{"formula": "hydroxylated monoclinic HfO2(-111) surface with 2.3 terminal and 2.3 bridging OH groups per nm²", "case": "HfCl4 adsorbed on a full inhibitor layer of butanethiol (bound by BuSH + OH* → C4H9S* + H2O; 3.8 per nm²), 1.31 nm² slab cell, gas phase at 10 Pa", "xc": "transition-state theory on r2SCAN+rVV10", "remark": "not checked against measurements; it binds more strongly between the inhibitors; rates may be too high at low temperature; with estimated vibrations", "log10 of the equilibrium fractional coverage by the intact molecule, ignoring reactions (250 °C)": -4.9}
{"formula": "clean Mo(110) surface", "case": "reaction Ru(acac)2(CO)2 → C12H13O6Ru* + H* (by C-H scission; Ru(acac)2(CO)2 = bis(acetylacetonato)dicarbonylruthenium), 1.54 nm² supercell", "xc": "optB88-vdW//r2SCAN+rVV10", "remark": "not checked against measurements", "reaction energy (from the separated reactants to the adsorbed products, with the surface annealed) [eV]": -5.62}
{"formula": "clean Cu(111) surface", "case": "reaction Ru(tmm)(CO)3 → Ru(CO)3* + tmm* (Ru(tmm)(CO)3 = tricarbonyl(trimethylenemethane)ruthenium) at a full inhibitor layer of octylphosphonic acid (bound by OctPO3H2 → PC8H18O3* + ½ H2; 5.4 per nm²), less one molecule per cell,, 1.48 nm² slab cell, gas phase at 10 Pa", "xc": "transition-state theory on rev-vdW-DF2//r2SCAN+rVV10", "remark": "not checked against measurements; a surface atom is drawn up, over an unknown barrier; from a constrained structure, not a true saddle; its electronic state is in doubt; the final products' energy is unknown; the inhibitors move aside, over an unknown barrier; the reference layer relaxed to a lower form; with estimated vibrations", "log10 of the net rate per site in s⁻¹, ignoring competing reactions (150 °C)": -39.5, "log10 of the net rate per site in s⁻¹, ignoring competing reactions (250 °C)": -32.0, "log10 of the net rate per site in s⁻¹, ignoring competing reactions (350 °C)": -26.9}
{"formula": "amorphous SiO2 with 4.1 OH/nm²", "case": "reaction Ru(tmm)(CO)3 → Ru(tmm)(CO)2* + CO (Ru(tmm)(CO)3 = tricarbonyl(trimethylenemethane)ruthenium) at a full inhibitor layer of 1,3-diisopropylimidazol-2-ylidene (bound by IiPr + H* → C9H17N2*; 0.7 per nm²), 1.45 nm² slab cell, gas phase at 10 Pa", "xc": "transition-state theory on HSE06-D3(BJ)//r2SCAN+rVV10", "remark": "not checked against measurements; an unconfirmed saddle; one patch of a glass that a learned potential made; the slab has a lower form; with estimated vibrations", "log10 of the net rate per site in s⁻¹, ignoring competing reactions (150 °C)": -15.5, "log10 of the net rate per site in s⁻¹, ignoring competing reactions (250 °C)": -12.9, "log10 of the net rate per site in s⁻¹, ignoring competing reactions (350 °C)": -11.0}
{"formula": "clean W(110) surface", "case": "reaction Mo(cht)(CO)3 → C10H7MoO3* + H* (by C-H scission; Mo(cht)(CO)3 = tricarbonyl(cycloheptatriene)molybdenum) at a full inhibitor layer of aniline (bound by aniline → C6H6N* + ½ H2; 2.7 per nm²), less one molecule per cell,, 1.48 nm² supercell", "xc": "rev-vdW-DF2//r2SCAN+rVV10", "remark": "not checked against measurements", "transition-state energy (relative to the separated reactants) [eV]": -0.63, "activation barrier (from the adsorbed state) [eV]": 0.46, "shift of the transition-state energy by the inhibitor (inhibited less uninhibited surface, each at its best site) [eV]": 4.62, "reaction energy (from the separated reactants to the adsorbed products) [eV]": -1.63}
{"formula": "clean TiN(100)", "case": "reaction Y(MeCp)3 → C18H20Y* + H* (by C-H scission, on the surface's metal atoms; Y(MeCp)3 = tris(methylcyclopentadienyl)yttrium) at a full inhibitor layer of aniline (bound by aniline → C6H6N* + ½ H2; 4.5 per nm²), less one molecule per cell,, 1.78 nm² supercell", "xc": "r2SCAN+rVV10", "remark": "not checked against measurements; other bonds change too", "reaction energy (from the separated reactants to the adsorbed products) [eV]": 0.78}
{"formula": "bare C54-TiSi2(001)", "case": "H2 adsorbed on a full inhibitor layer of pyridine (bound by pyridine → C5H4N* + H*; 3.8 per nm²), 1.57 nm² cell", "xc": "r2SCAN+rVV10", "remark": "the slab has a lower form", "change in the cell's dipole moment on adsorption (positive if its positive end points outward) [e Å]": 0.01, "change in work function on adsorption [eV]": -0.01, "zero-point correction to the adsorption energy [eV]": 0.15, "harmonic entropy of adsorption (250 °C, 1 bar) [J/(mol K)]": -123}
{"formula": "bare Ru(0001)", "case": "reaction imidazole → C3H3N2* + H* (by C-H scission), 1.01 nm² cell", "xc": "rev-vdW-DF2//r2SCAN+rVV10", "remark": "r2SCAN+rVV10 missed its lab check on barriers; a lower path may exist", "activation barrier (from the adsorbed state) [eV]": 0.39, "transition-state energy (relative to the separated reactants) [eV]": -1.31}